Simulation summary

Task: estimate the r²SCAN result for the cesium samarium selenide CsSmSe₂ [P6₃/mmc] (remark: 4f levels left out).
Answer: calculated lowest direct bandgap 2.78 eV